{"formula": "Hf1 P1 Ti1", "sg": "P-62m, No. 189", "xc": "PBEsol", "formation energy [eV/atom]": -1.2}
{"formula": "EuSe2", "sg": "P4/nmm", "xc": "MACE-MPA-0 (machine-learned potential)", "formation energy [eV/atom]": -1.4}
{"formula": "Ba2AlBiO6", "sg": "Fm-3m", "xc": "MACE-MPA-0 (machine-learned potential)", "formation energy [eV/atom]": -2.3}
{"formula": "Al1 Au3 Pb4 Sr2", "sg": "P-4m2, No. 115", "xc": "r2SCAN", "formation energy [eV/atom]": -0.4}
{"formula": "Ge2 Ti1 V2", "sg": "P4/mbm, No. 127", "xc": "PBEsol", "formation energy [eV/atom]": -0.5}
{"formula": "Cu4 In3 Sb1 Sn2", "sg": "P3m1, No. 156", "xc": "MS0", "remark": "doubtful: it includes the strain energy of another functional's geometry", "formation energy [eV/atom]": 0.0}
{"formula": "Al2 As3 In1", "sg": "Cc, No. 9", "xc": "MACE-MPA-0+D3(BJ) (machine-learned potential)", "formation energy [eV/atom]": -0.3}
{"formula": "Fe1 Ga1 Pt2", "sg": "I4/mmm, No. 139", "xc": "optB88-vdW", "remark": "doubtful: it includes the strain energy of another functional's geometry", "formation energy [eV/atom]": -0.3}
{"formula": "Ge2 Si3 Sn5", "sg": "Imm2, No. 44", "xc": "PBEsol", "formation energy [eV/atom]": 0.1}
{"formula": "Tl1 Y1 Zn2", "sg": "Cmcm, No. 63", "xc": "r2SCAN", "formation energy [eV/atom]": -0.3}
{"formula": "Ni5 Pd2 Zn1", "sg": "I4/mmm, No. 139", "xc": "MACE-MPA-0 (machine-learned potential)", "formation energy [eV/atom]": 0.0}
{"formula": "DySH", "sg": "P-6m2", "xc": "MACE-MPA-0 (machine-learned potential)", "formation energy [eV/atom]": -1.6}
{"formula": "As6 Cd1 Sb2 Sn4 Zn3", "sg": "P1, No. 1", "xc": "PBEsol", "formation energy [eV/atom]": -0.1}
{"formula": "La3RuSn", "sg": "Pm-3m", "xc": "optPBE-vdW", "formation energy [eV/atom]": -0.5}
{"formula": "MgCdSe2", "sg": "P-6m2", "xc": "PBEsol+D3(BJ)", "formation energy [eV/atom]": -0.8}
{"formula": "Nb1 O2 P1 Sr1", "sg": "P4/mmm, No. 123", "xc": "SevenNet-l3i5 (machine-learned potential)", "formation energy [eV/atom]": -1.9}
{"formula": "Co4 Re1 Ti1", "sg": "F-43m, No. 216", "xc": "LDA", "remark": "doubtful: it includes the strain energy of another functional's geometry", "formation energy [eV/atom]": -0.1}
{"formula": "Al4 Au1 Gd1 Ge2", "sg": "R-3m, No. 166", "xc": "r2SCAN", "formation energy [eV/atom]": -0.5}
{"formula": "Ir1 Sb1", "sg": "F-43m, No. 216", "xc": "PBEsol", "formation energy [eV/atom]": 0.3}
{"formula": "Pb3 S1 Se4 Sn2", "sg": "R3m, No. 160", "xc": "PBEsol", "formation energy [eV/atom]": -0.5}
{"formula": "TaWN2", "sg": "P-3m1", "xc": "LDA", "remark": "doubtful: it includes the strain energy of another functional's geometry", "formation energy [eV/atom]": -1.0}
{"formula": "K2 Mn1 O8 Sr1 V2", "sg": "P-3m1, No. 164", "xc": "PBEsol", "formation energy [eV/atom]": -2.4}
{"formula": "Ca1 N4 Sr1", "sg": "C2, No. 5", "xc": "HSE06", "remark": "doubtful: it includes the strain energy of another functional's geometry", "formation energy [eV/atom]": -0.3}
{"formula": "tetragonal rutile SnO₂", "xc": "rSCAN", "formation energy [eV/atom]": -2.0, "experiment": "formation enthalpy = -581 kJ/mol (tetragonal, 293 K)"}
{"formula": "Bi4 Cd3 Cu4 Sn1", "sg": "P-43m, No. 215", "xc": "PET-OMAD-S (machine-learned potential)", "formation energy [eV/atom]": 0.1}
{"formula": "Al2 Cd4 Sr3", "sg": "C2/m, No. 12", "xc": "BEEF-vdW", "remark": "doubtful: it includes the strain energy of another functional's geometry", "formation energy [eV/atom]": -0.3}
{"formula": "Ge1 Mn1 Sn1", "sg": "I4mm, No. 107", "xc": "r2SCAN", "formation energy [eV/atom]": 0.2}
{"formula": "SrScPt2Ga2", "sg": "P-3m1", "xc": "vdW-DF2", "formation energy [eV/atom]": -1.0}
{"formula": "Al1 Cs1 F6 Hg1", "sg": "P312, No. 149", "xc": "HSE06", "formation energy [eV/atom]": -2.8}
{"formula": "Al7 As5 Sb2", "sg": "R3m, No. 160", "xc": "r2SCAN", "formation energy [eV/atom]": -0.5}
{"formula": "Co2 La6 Ni1", "sg": "P-31m, No. 162", "xc": "HSE06", "formation energy [eV/atom]": 0.0}
{"formula": "Nb2 S8 W1 Zr1", "sg": "P3m1, No. 156", "xc": "rev-vdW-DF2", "formation energy [eV/atom]": -1.2}